Compound, Functional, Remark, Al monovacancy formation energy [eV], Aluminum self-interstitial formation energy [eV]
boundary self-diffusion in fcc Al along the Σ5 (210)[001] STGB, r2SCAN meta-GGA, this method missed its lab check, 0.44, 0.32